TaS₂, 2D slab, double layer, interlayer rotation 180°, S–S eclipsed across the interface by optB88-vdW => work function 6.10 eV